Computed values

At the DFT-LDA level, orthorhombic SiGeO₄ in C222₁, #20 shows an energy of mixing from SiO2 and GeO2 in the P41212 structure of 14.08 meV/atom.